First-principles data

| formula | space group | theory | result |
|---|---|---|---|
| Mn2VS4 | #12 | SevenNet-0 (machine-learned potential) | mean atomic volume 15.0 Å³/atom |
| Pb2SnHf3O9 | #123 | r2SCAN+rVV10 | calculated E_g 2.53 eV |